cubic InAs [F4̄3m], under [100] uniaxial compressive stress by r²SCAN => distance between the In-As neighbours that the load stretches most (at 22% compressive strain) 2.642 Å, distance between the In-As neighbours that the load stretches most (at 24% compressive strain) 2.646 Å, distance between the In-As neighbours that the load stretches most (at 26% compressive strain) 2.651 Å, distance between the In-As neighbours that the load stretches most (at 28% compressive strain) 2.655 Å, distance between the In-As neighbours that the load stretches most (at 30% compressive strain) 2.661 Å